crystal & symmetry & case & theory & remark & surface energy [J/m²] \\
\hline
TaPd₂(100) slab & Immm, no. 71 & 4.3 Å film & r2SCAN+SOC & doubtful: it includes the strain energy of another functional's geometry & 2.36 \\